PBEsol predicts that the rhombohedral ordered Ga0.5Al0.5Sb (11-20) surface [R3m] (6.5 Å thick layer) has an avg. NN distance rNN of 2.655 angstrom, a z_max − z_min of the slab's atomic positions of 4.904 angstrom and a shortest interatomic contact of 2.640 angstrom.
PBEsol predicts that the orthorhombic In2GaP2As (010) surface [Imm2] (6.1 Å thick layer) has an E_vac − E_VBM of 4.90 eV.